DFT results

trigonal CsF6LiPt (P312, no. 149) was studied in HSE, where its density equals 4.538 g cm⁻³, its average nearest-neighbor distance ⟨dNN⟩ equals 2.069 Å, its a-axis length equals 5.351 Å, its unit cell dimension c equals 6.624 Å and its ⟨d⟩ from the Pt site to its 6 NNs equals 1.935 Å.

monoclinic MoO12W3 (Cm, no. 8) was studied in HSE, where its density equals 6.269 g cm⁻³, its average nearest-neighbor distance ⟨dNN⟩ equals 1.762 Å, its a-axis length equals 10.65 Å, its length of lattice vector b equals 10.67 Å, its unit cell dimension c equals 3.913 Å and its angle β between the conventional lattice vectors a and c equals 90.04 degrees.

monoclinic Cd3SSeTe (Cm, no. 8) was studied in GGA-PBEsol, where its density equals 5.530 g cm⁻³, its average nearest-neighbor distance ⟨dNN⟩ equals 2.607 Å, its a-axis length equals 22.52 Å, its length of lattice vector b equals 4.343 Å, its unit cell dimension c equals 7.489 Å and its angle β between the conventional lattice vectors a and c equals 109.2 degrees.

SiO2 (Pbca) was studied in r²SCAN, where its density equals 4.139 g cm⁻³, its average nearest-neighbor distance ⟨dNN⟩ equals 1.754 Å, its a-axis length equals 4.674 Å, its length of lattice vector b equals 8.276 Å, its unit cell dimension c equals 4.985 Å and its ⟨d⟩ from the Si site to its 6 NNs equals 1.775 Å. Measurements on SiO2 (amorphous, silica glass) find a density of 2.21 g/cm³.

orthorhombic AgInSc2 (Pmmm, no. 47) was studied in r²SCAN, where its density equals 6.128 g cm⁻³, its average nearest-neighbor distance ⟨dNN⟩ equals 2.988 Å, its a-axis length equals 3.413 Å, its length of lattice vector b equals 3.418 Å, its unit cell dimension c equals 7.261 Å and its ⟨d⟩ from the Ag site to its 12 NNs equals 3.107 Å.

rhombohedral AuF6Rb (R-3m, no. 166) was studied in r²SCAN, where its density equals 4.998 g cm⁻³, its average nearest-neighbor distance ⟨dNN⟩ equals 2.041 Å, its a-axis length equals 7.774 Å and its unit cell dimension c equals 7.551 Å.

Within r2SCAN+rVV10, triclinic S2Se3TeTi3 (P1, no. 1) is found to have a density of 4.735 g cm⁻³, an average nearest-neighbor distance ⟨dNN⟩ of 2.491 Å, an a-axis length of 6.112 Å, a length of lattice vector b of 6.114 Å, a unit cell dimension c of 7.094 Å and a ⟨d⟩ from the Ti site to its 6 NNs of 2.543 Å.

Within r²SCAN, tetragonal Li2Ni3Ti (P4/mmm, no. 123) is found to have a density of 5.609 g cm⁻³, an average nearest-neighbor distance ⟨dNN⟩ of 2.473 Å, an a-axis length of 2.976 Å, a unit cell dimension c of 7.948 Å and a ⟨d⟩ from the Li site to its 12 NNs of 2.580 Å.

tetragonal scandium niobate (I41/amd, no. 141) was studied in HSE, where its density equals 4.298 g cm⁻³, its average nearest-neighbor distance ⟨dNN⟩ equals 1.873 Å, its a-axis length equals 6.879 Å, its unit cell dimension c equals 6.593 Å and its ⟨d⟩ from the Nb site to its 4 NNs equals 1.830 Å.

monoclinic BrCa3ClS2 (Cm, no. 8) was studied in GGA-PBEsol, where its density equals 2.671 g cm⁻³, its average nearest-neighbor distance ⟨dNN⟩ equals 2.780 Å, its a-axis length equals 13.36 Å, its length of lattice vector b equals 3.968 Å, its unit cell dimension c equals 7.160 Å and its angle β between the conventional lattice vectors a and c equals 100.9 degrees.

tetragonal Al3PtRhRu (P4mm, no. 99) was studied in GGA-PBEsol, where its density equals 9.861 g cm⁻³, its average nearest-neighbor distance ⟨dNN⟩ equals 2.564 Å, its a-axis length equals 3.026 Å, its unit cell dimension c equals 8.825 Å and its ⟨d⟩ from the Ru site to its 8 NNs equals 2.551 Å.

Within r²SCAN, orthorhombic Cd3MgSe2Te2 (Amm2, no. 38) is found to have a density of 5.118 g cm⁻³, an average nearest-neighbor distance ⟨dNN⟩ of 2.684 Å, an a-axis length of 4.477 Å, a length of lattice vector b of 8.936 Å, a unit cell dimension c of 12.56 Å and a ⟨d⟩ from the Mg site to its 4 NNs of 2.697 Å.

NbVW (P4/nmm) was studied in GGA-PBEsol, where its density equals 11.83 g cm⁻³, its average nearest-neighbor distance ⟨dNN⟩ equals 2.682 Å, its a-axis length equals 3.132 Å, its unit cell dimension c equals 9.379 Å and its ⟨d⟩ from the Nb site to its 14 NNs equals 2.942 Å.

Within r²SCAN, cubic Al3Ge (Fm-3m, no. 225) is found to have a density of 3.776 g cm⁻³, an average nearest-neighbor distance ⟨dNN⟩ of 2.799 Å, an a-axis length of 6.464 Å and a ⟨d⟩ from the Al site to its 8 NNs of 2.799 Å.

tetragonal Cd4HgSeTe4 (I-4m2, no. 119) was studied in HSE, where its density equals 6.055 g cm⁻³, its average nearest-neighbor distance ⟨dNN⟩ equals 2.793 Å, its a-axis length equals 4.587 Å, its unit cell dimension c equals 32.31 Å and its ⟨d⟩ from the Hg site to its 4 NNs equals 2.834 Å.

tetragonal BaO4PtTl2 (I-4m2, no. 119) was studied in r²SCAN, where its density equals 9.439 g cm⁻³, its average nearest-neighbor distance ⟨dNN⟩ equals 2.252 Å, its a-axis length equals 6.400 Å, its unit cell dimension c equals 6.916 Å and its average distance from the Tl site to its first coordination shell equals 2.773 Å.

Within GGA-PBEsol, orthorhombic Au4GaLa2SnZn2 (C222, no. 21) is found to have a density of 10.82 g cm⁻³, an average nearest-neighbor distance ⟨dNN⟩ of 2.726 Å, an a-axis length of 6.129 Å, a length of lattice vector b of 11.36 Å, a unit cell dimension c of 6.105 Å and an average distance from Ga to its 4 nearest neighbors of 2.547 Å.

rhombohedral Bi2NaO6Y (R3, no. 146) was studied in r²SCAN, where its density equals 6.968 g cm⁻³, its average nearest-neighbor distance ⟨dNN⟩ equals 2.183 Å, its a-axis length equals 5.774 Å, its unit cell dimension c equals 15.50 Å and its ⟨d⟩ from the Y site to its 6 NNs equals 2.285 Å.

Al4PAs3 (Pmm2) was studied in r²SCAN, where its density equals 3.390 g cm⁻³, its average nearest-neighbor distance ⟨dNN⟩ equals 2.418 Å, its a-axis length equals 3.979 Å, its length of lattice vector b equals 7.959 Å, its unit cell dimension c equals 5.625 Å and its ⟨d⟩ from the Al site to its 4 NNs equals 2.437 Å.

Na2CdSnTe4 (I-4) was studied in r²SCAN, where its density equals 4.260 g cm⁻³, its average nearest-neighbor distance ⟨dNN⟩ equals 2.859 Å, its a-axis length equals 7.236 Å, its unit cell dimension c equals 11.73 Å and its ⟨d⟩ from the Cd site to its 4 NNs equals 2.832 Å.

Within r²SCAN, TaV2Ir3Rh3Zn3 (Imm2) is found to have a density of 13.61 g cm⁻³, an average nearest-neighbor distance ⟨dNN⟩ of 2.611 Å, an a-axis length of 4.036 Å, a length of lattice vector b of 12.09 Å, a unit cell dimension c of 6.821 Å and an average distance from Ta to its 12 nearest neighbors of 2.738 Å.

Within r2SCAN+D3(BJ), trigonal InSnTe3 (P-31m, no. 162) is found to have a density of 5.929 g cm⁻³, an average nearest-neighbor distance ⟨dNN⟩ of 2.804 Å, an a-axis length of 7.330 Å, a unit cell dimension c of 7.420 Å and a ⟨d⟩ from the Te site to its 3 NNs of 2.935 Å.

Within r²SCAN, orthorhombic Cd2In6O12Sr2Te (Fmm2, no. 42) is found to have a density of 4.709 g cm⁻³, an average nearest-neighbor distance ⟨dNN⟩ of 2.118 Å, an a-axis length of 13.85 Å, a length of lattice vector b of 14.06 Å, a unit cell dimension c of 10.20 Å and an average distance from Sr to its 3 nearest neighbors of 2.366 Å.

Within r²SCAN, cubic Ag2HfMg (Fm-3m, no. 225) is found to have a density of 9.407 g cm⁻³, an average nearest-neighbor distance ⟨dNN⟩ of 2.884 Å, an a-axis length of 6.661 Å and a ⟨d⟩ from the Ag site to its 8 NNs of 2.884 Å.